Calculations on a neutral titanium vacancy defect (Va_Ti) in monoclinic CrV4Ti in C2/m (24-atom cell) with HSE yield a mean density of states in a window of roughly ±0.4 eV centred on E_F of 0.945 states/eV per atom.

With OFR2, we obtain for a neutral nickel self-interstitial (Ni_i) in rhombohedral Ni2RhSc4 in R-3m (28-atom cell) a mean density of states in a window of roughly ±0.4 eV centred on E_F of 0.621 states/eV per atom.